Computed values

- hexagonal GaInO3: r2SCAN meta-GGA density 6.71 g/cm³, energy above competing phases -2 meV/atom, cohesive energy 4.72 eV/atom
- FeNiZr4 (I422, #97): DFT (PBE) volume 18.6 Å³ per atom
- Li2MnI6 (R-3): r²SCAN+rVV10 calculated band gap 0.21 eV
- CeCo2P4 (I4/mmm): r2SCAN meta-GGA volume 16.1 Å³ per atom